Ga5InP2As4 (Pmm2), neutral antisite Ga on the P sublattice (site 2 of 2), vs. pure elements, 24 atoms/cell / PBEsol / defect formation energy 2.17 eV
GeS2 (P42/nmc), Li substituting for Ge, 1 in 8 / rev-vdW-DF2 (remark: doubtful) / extinction coefficient at 589 nm 0.383 / extinction coefficient at 193 nm 1.833
Zn3AlAu2Sc3 (Cm) / PBEsol / energy of formation -0.59 eV per atom
Ca3SrGe2(110) surface (Pmc21), d_slab = 12.8 Å / HSE06 / computed smallest direct gap 0.535 eV
PtSSe (P-3m1), sheet, 3 layers / optB88-vdW / computed smallest direct gap 0.965 eV
Mn2Ti3Zr (P4/mmm), Co-for-Mn substitution, 25% Co doping / r2SCAN+rVV10 / density of states within about 0.4 eV of the Fermi level 0.867 states/eV per atom
TiSiGe (Fdd2), (010) surface, 8.6 Å film / WC (remark: doubtful: it includes the strain energy of another functional's geometry) / surface energy 1.97 J/m²
AgAu3GeSb3 (Pm-3m) / PET-OMat-S (machine-learned potential) / energy of formation 0.07 eV per atom
Mo3VS6Se2 (Imm2) / rVV10 (remark: doubtful) / density of states within about 0.4 eV of the Fermi level 0.345 states/eV per atom
strontium iron niobate (Sr2FeNbO6) (P21/c), neutral O vacancy (site 3 of 3), vs. pure elements, 40 atoms/cell / r2SCAN+rVV10 (remark: not the ground state) / defect formation energy 4.72 eV
strontium dioxide (SrO2) (Immm), (100) surface, d_slab = 14.7 Å / optB88-vdW (remark: doubtful: it includes the strain energy of another functional's geometry) / surface energy 1.01 J/m²
RbCrS2O8 (P-3), N substituting for O (4-fold site), 1 in 24 / HSE06 (remark: doubtful) / computed widest gap near the Fermi level 2.312 eV / computed gap between filled and empty levels 1.872 eV / net spin moment of the cell 8 μB / largest spin moment on one atom 2.848 μB
In2B2As3Sb (Cm), (010) surface, 3.7 Å film / PBEsol / computed band gap 0.89 eV
W5V3 (Im-3m), Zr-for-W substitution (next to 8 W), 1/20 substitution / r2SCAN / lattice constant a 6.212 Å / mean distance from the doped site to its 8 nearest neighbours 2.733 Å / change in volume per atom 0.938 %
AlHfC2 (P4/mmm), neutral C vacancy (next to 4 Al and 2 Hf), calculated in a cell of 32 atoms / HSE06 / density of states within about 0.4 eV of the Fermi level 0.305 states/eV per atom
Pb7S4Se3 (P1), neutral Se-on-Pb antisite (site 3 of 7), 28-atom cell / HSE06 (remark: doubtful) / net spin moment of the cell 0.000 μB
rock-salt InSe (Fm-3m), Sc substituting for In, 1 in 16 / r2SCAN / lattice constant a 5.868 Å / mean distance from the doped site to its 6 nearest neighbours 2.762 Å / change in volume per atom 0.180 %
ZrYGe (I4/mmm), Al-for-Ge substitution, 1/10 substitution / r2SCAN+D3(BJ)+SOC / density of states within about 0.4 eV of the Fermi level 0.969 states/eV per atom
Rh5Mo3 (Amm2), neutral Rh vacancy (site 1 of 3), 32-atom supercell, Mo-rich conditions / r2SCAN+rVV10 / defect formation energy 2.50 eV
SnAu2Mg4 (R-3m), neutral Sn vacancy, vs. pure elements, 28 atoms/cell / optB88-vdW (remark: doubtful: it includes the strain energy of another functional's geometry) / defect formation energy 0.16 eV
GeAl2O4 (Ama2) / DD-r2SCANH / computed widest gap near the Fermi level 6.807 eV / computed gap between filled and empty levels 6.807 eV
LiCO2 (P21/c), neutral O vacancy (site 1 of 2), vs. pure elements, 32 atoms/cell / optB86b-vdW (remark: doubtful: it includes the strain energy of another functional's geometry) / defect formation energy 5.32 eV
Ge2Bi2Se5 (Cm) / HSE06 / mean electron mass 0.16 electron masses
rock-salt tin(II) selenide, C-for-Se substitution, 1/27 substitution / r2SCAN / computed gap between filled and empty levels 0.000 eV